| Crystal | Space group | Functional | Volume-normalized absorption cross section of a small nanosphere in water (400–700 nm) [μm²/μm³] | Volume-normalized absorption cross section of a small nanosphere in water (700–1350 nm) [μm²/μm³] |
|---|---|---|---|---|
| Rh2SnSi | P21/c | r2SCAN meta-GGA | 13 | 5.9 |
| NiMn5S8 | F-43m | r2SCAN meta-GGA | 15 | 11 |
| Ca12PtZn6 | Im-3 | r2SCAN meta-GGA | 44 | 5.6 |
| CeBe13 | Fm-3c | r2SCAN meta-GGA | 14 | 7.2 |
| Mg2AuZn | P21/m | r2SCAN meta-GGA | 13 | 2.7 |
| Mg6Ir | Cmcm | r2SCAN meta-GGA | 16 | 3.9 |
| Sr2Pd7Al12 | P-6 | r2SCAN meta-GGA | 18 | 4.6 |
| Y2Cu2SnGe | P3m1 | r2SCAN meta-GGA | 14 | 2.5 |
| Hf3Ni2AuZn3 | P-62m | r2SCAN meta-GGA | 12 | 5.9 |
| β-AuSe | C2/m | r2SCAN meta-GGA | 8.0 | 2.6 |
| Ta2W4Mo | R-3m | r2SCAN meta-GGA | 11 | 4.1 |
| KMnTc2O8 | P-3m1 | r2SCAN meta-GGA | 3.9 | 0.65 |
| Hf2TiNbC4 | P2/m | r2SCAN meta-GGA | 10 | 10 |
| NiCu3 | P-6m2 | r2SCAN meta-GGA | 19 | 4.0 |
| VHSe | P21/m | r2SCAN+rVV10 | 9.6 | 5.4 |
| NbRe | Pm-3m | r2SCAN meta-GGA | 9.4 | 2.2 |
| 1T-TaSe2 | P-3m1 | r2SCAN+rVV10 | 24 | 5.9 |
| V6FeCo | P4/mmm | r2SCAN meta-GGA | 9.4 | 3.1 |
| Y2B5 | P21/c | r2SCAN meta-GGA | 17 | 7.5 |
| Nb2Ga | I4/mcm | r2SCAN meta-GGA | 13 | 4.0 |
| Mg5Au3Zn | P63/mcm | r2SCAN meta-GGA | 11 | 1.7 |
| Nb3CuN | Cmcm | r2SCAN meta-GGA | 13 | 4.2 |
| ZrRh4Zn3 | P4/mmm | r2SCAN meta-GGA | 12 | 5.7 |
| Sn4S5 | I4/m | r2SCAN+rVV10 | 7.9 | 12 |